{"compound": "MnFe2Pt2Ni5", "space_group": "No. 12", "system": "Co incorporated on the Fe sublattice (Co_Fe), 1 in 6", "method": "PBEsol", "average DOS within approximately ±0.4 eV of the Fermi level [states/eV per atom]": 1.061, "spin polarization around the Fermi energy [%]": -24.99, "net magnetic moment of the simulation cell (spin only) [μ_B]": 36.82, "largest atomic spin magnetic moment [μ_B]": 3.153}
{"compound": "MnVCo4Sn6", "space_group": "No. 71", "method": "rMS-RPBEl", "average DOS within approximately ±0.4 eV of the Fermi level [states/eV per atom]": 0.636, "spin polarization around the Fermi energy [%]": -17.23, "largest atomic spin magnetic moment [μ_B]": 3.402}